Calculated properties

[r2SCAN meta-GGA] orthorhombic ScTi2ZnAl6 (Cmmm): volume = 16.1 Å³ per atom
[r2SCAN meta-GGA] monoclinic W4Mo4C3 (P2/m): volume = 13.1 Å³ per atom